Calculated properties

Task: estimate the DFT (PBE) result for a free-standing 2D crystal of Bi2Sb2SeTeS4.
Answer: mean distance to the nearest neighbour 2.751 Å, height between the outermost atoms 7.112 Å, lattice constant a 4.078 Å, lattice constant b 7.069 Å, mean distance from Te to its 3 nearest neighbours 3.011 Å and mean distance from S to its 3 nearest neighbours 2.777 Å

Q: What does PET-MAD-S 1.6 (machine-learned potential) give for the (11-20) surface of EuGe2-type CaSi2 [P-3m1] (3.9 Å film)?
A: The surface energy is 0.9 J/m2.

Measurements on PbSe (rocksalt, Fm-3m) find a smallest direct gap of 0.29 eV (300 K, direct).
Task: estimate the DFT-LDA result for PbSe [Cmcm].
Answer: calculated smallest direct gap 0.641 eV

Task: estimate the DFT (PBE) result for Ti2N2O [Cmc21, orthorhombic].
Answer: calculated smallest direct gap 2.131 eV

Q: What does r2SCAN meta-GGA give for the neutral In self-interstitial in GaInN2 [P3m1, trigonal] (supercell of 36 atoms)?
A: The largest shift of a host atom is 0.790 Å.

Task: estimate the DFT (PBEsol) result for Ga4AlPAs4 [I-4m2] (remark: doubtful).
Answer: mean electronic relative permittivity 12.54 and long-wavelength refractive index (mean over directions) 3.542

Q: What does r2SCAN meta-GGA give for a Si-on-Ga substitution (site 2 of 2) in Sc3InGa2N6 [Cm, monoclinic] (1/4 substitution)?
A: The substitution energy is 0.4 eV.

Q: What does DFT (PBE) give for Cs2Ni3Se4 (110) [Fmmm, orthorhombic] (8.1-Å-thick slab)?
A: The work function is 3.7 eV.

Q: What does DFT (PBEsol) give for a free-standing 2D crystal of SnSSe (remark: doubtful)?
A: The ionization energy is 6.0 eV.

Task: estimate the rev-vdW-DF2 result for an In-on-Ge substitution (site 1 of 2) in Ge2SbGaTe5 [P3m1, trigonal] (with 25% indium).
Answer: lattice constant a 4.225 Å, lattice constant c 16.78 Å, mean distance from the doped site to its 6 nearest neighbours 3.029 Å and change in volume per atom 1.534 %

Q: What does DFT-LDA give for the neutral Te vacancy (next to 3 Y) in Ge2Y2Te5 [P-3m1, trigonal] (36-atom cell, μ_i = μ_i(pure element)) (remark: doubtful: it includes the strain energy of another functional's geometry)?
A: The formation energy is 3.6 eV.

Task: estimate the PBE+D3(BJ) result for Bi2O2Te (101) [I4/mmm, tetragonal] (11.5-Å-thick slab).
Answer: electron affinity 3.4 eV